MgZrTi (Cmcm) by r²SCAN => mean Bader basin volume (Mg) 10.5 Å³, mean Bader basin volume (Zr) 31.7 Å³, mean Bader basin volume (Ti) 20.9 Å³
Ca3SbP (Pmma) by HSE06 => calculated least direct gap 0.11 eV, calculated band gap with spin-orbit coupling 0.09 eV, calculated least direct gap with spin-orbit coupling 0.09 eV